Computed values

crystal & space group & theory & cell volume per atom [Å^3/atom] \\
\hline
V$_{8}$Ru & I4/mmm, no. 139 & PET-OMat-S (machine-learned potential) & 13 \\
RuPd$_{3}$Ge$_{4}$ & Pm, no. 6 & vdW-DF-cx & 16 \\
AgGaTeSe & I212121 & LDA & 26 \\
Ba$_{2}$CaNBi & P4/mmm, no. 123 & SevenNet-0 (machine-learned potential) & 32 \\